Computed values

triclinic InMnSi (P$\bar{1}$, triclinic) by DFT-r2SCAN -> density 6.37 g/cm³, cohesive energy 3.58 eV/atom, states at Fermi level 0.39 per eV per atom
rhombohedral O$_{12}$SeTe$_{3}$ (R$\bar{3}$, rhombohedral) by r2SCAN+rVV10 -> calculated band gap 1.8 eV